According to DFT-r2SCAN, T2-MgAl2C2 (P-3m1) has a density of 2.98 g/cm³, an energy above competing phases of -35 meV/atom and a cohesive energy of 5.01 eV/atom.